Calculated properties

a free-standing (100) film of 4 cation layers cut from non-polar orthorhombic (Pbcn) ZrO2 (indexed on a 5.0 × 5.6 × 5.2 Å cell, bare) was studied in one-shot HSE06 on r2SCAN+rVV10 orbitals and geometries (remark: not checked against measurements), where its parent bulk phase energy with the monoclinic (P21/c) bulk set to zero equals 108.6 meV per cation. Within r2SCAN on r2SCAN+rVV10 geometries, a freestanding (001)-oriented HfO$_2$ thin film 8 cation layers thick, cut from the ferroelectric orthorhombic Pca2_1 phase (polar along c, 2 O removed from each face per 26 Å² cell and 2 F added per O removed, polarity labels refer to the as-cut slab) (remark: not checked against measurements) is found to have a parent bulk phase energy with the monoclinic (P21/c) bulk set to zero of 61.7 meV per cation. a freestanding (001)-oriented Hf$_{0.5}$Zr$_{0.5}$O$_2$ thin film 6 cation layers thick, cut from the ferroelectric orthorhombic Pca2_1 phase (slab with 3 H$_2$O taken up per side in a 26 Å² cell, c as the polar axis, Hf planes alternating with Zr planes, positive/negative faces defined as cut) was studied in PBEsol on r2SCAN+rVV10 geometries (remark: not checked against measurements), where its parent bulk phase energy with the monoclinic (P21/c) bulk set to zero equals 55.8 meV per cation.